Calculated properties

compound & symmetry & case & method & remark & ΔE_sub [eV] \\
\hline
Zn2PN3 & Cmc21 & Pb substituting for Zn, 1 in 12 & TM & doubtful: it includes the strain energy of another functional's geometry & 3.33 \\